DFT results

transition-state theory on r²SCAN+rVV10 (no better than guessing on published processes) run on uncovered Ru(0001) compared with a SiOCH surrogate, methylated amorphous SiO2 carrying 2.8 Si-bound CH3 and 1.4 OH per nm², initial uptake of dicarbonyl(cyclopentadienyl)(ethyl)ruthenium after the inhibitor (dimethylamino)trimethylsilane (100 Pa; a full layer wherever it stays), precursor pressure at the surface 10 Pa (remark: this method missed its lab check on sticking probabilities; first steps on ideal surfaces, not a film's selectivity; one patch of a glass that a learned potential made; the slab may have a lower form; this approach missed its lab check on selectivity; uptake on Ru(0001) is rough) finished: orders of magnitude by which uptake on Ru(0001) is faster than on SiOCH at 150 °C = 13.6, orders of magnitude by which uptake on Ru(0001) is faster than on SiOCH at 250 °C = 10.1, orders of magnitude by which uptake on Ru(0001) is faster than on SiOCH at 350 °C = 8.1
CCSD(T)//PBE0-D3(BJ) run on gas-phase reaction RuCpCl(CO)2 → RuCl(CO)2 + Cp (remark: not checked against measurements) finished: BDE at 298 K = 362.4 kJ/mol
PBEsol + Landauer transport run on CsCl-type RuAl bicrystal with Mo-for-Ru substitution at its Σ5 (310)[001] symmetric tilt boundary, solute concentration per unit boundary area: 3.55 nm⁻² (remark: the same calculation in r2SCAN missed its lab check on pure metals' clean boundaries; may not be converged) finished: excess specific resistance relative to the clean boundary = 0.42 fΩ m², Sharvin-corrected specific resistance = 2.66 fΩ m², mean reflection coefficient for electrons = 77.7 %, Landauer conductance per unit area = 0.2922 ×10¹⁵ S/m²
HSE06 on r²SCAN geometries run on non-crystalline In-Zn oxide of metal composition In:Zn = 1:2, Zn atom (bonded to 4 O; 3.93 Å from the defect) at an O vacancy holding two H (charge 0; as two H on metals; the missing O was bonded to 4 In; nearest metals In at 2.3 Å, In at 2.6 Å, In at 2.6 Å, In at 2.8 Å and Zn at 3.0 Å) (remark: such values missed their lab check; a learned potential made the glass) finished: C_Q(⁶⁷Zn) = 23.0 MHz